Calculated properties

According to r2SCAN meta-GGA, Y6O5F8 (space group P2_12_12) has an energy of formation of -4.26 eV/atom.
At the r2SCAN meta-GGA level, GaVNb14 (space group P4/mmm) shows a log moment slope with log volume of 5.73 and a hydrostatic bulk modulus of 165 GPa.
At the r²SCAN+rVV10 level, In2ZnSe3S (space group P1) shows a hole mass (at 19° from [1−10]) of 0.45 m_e, a hole mass (at 19° from c) of 0.70 m_e and a hole mass (at 21° from [11−1]) of 1.9 m_e.
At the r2SCAN meta-GGA level, GaWTi2 (space group P4/mmm) shows a mean interband ε2 from 800 to 2500 nm of 24.
According to r2SCAN meta-GGA, GaCoV (space group P6_3/mmc) has a plasma frequency of 3.44 eV, a rms Fermi velocity of 2.97 ×10⁵ m/s, a resistivity times mean free path of 13.0 ×10⁻¹⁶ Ω m², a lowest plasma frequency of 3.38 eV, a highest plasma frequency of 3.55 eV and a resistivity times mean free path along best axis of 12.4 ×10⁻¹⁶ Ω m².
At the r2SCAN meta-GGA level, FeMnCaSi2 (space group I-4m2) shows a states at the Fermi level per eV per atom of its element (Ca 3d) of 0.21, a states at the Fermi level per eV per atom of its element (Mn 3d) of 0.58, a states at the Fermi level per eV per atom of its element (Fe 3d) of 0.82 and a states at the Fermi level per eV per atom of its element (Si 3p) of 0.22.
According to r²SCAN+rVV10, MgSrRb2Br6 (space group P2_1/c) has a distance to the next valence band of 0.00 eV.
According to r2SCAN meta-GGA, monoclinic Pt3Si has a computed band gap with spin-orbit coupling of 0.00 eV.
According to r²SCAN+U+rVV10, MnSrKBr6 (space group P-31c) has an energy of formation of -1.57 eV/atom.
At the HSE06 hybrid DFT level, Ag2PbFeF8 (space group P2/m) shows a computed band gap of 0.76 eV.
At the r2SCAN meta-GGA level, Mn2Tl2AsS6 (space group C2/m) shows a sizes of spin moments (with spin-orbit coupling, Mn) of 3.54 μB and a net spin moment (with spin-orbit coupling) of 6.98 μB per formula unit.
According to r2SCAN meta-GGA, FeTcHfSb (space group F-43m) has a mean Bader basin volume (Hf) of 12.8 Å³, a mean Bader basin volume (Tc) of 17.9 Å³, a mean Bader basin volume (Fe) of 13.5 Å³ and a mean Bader basin volume (Sb) of 18.7 Å³.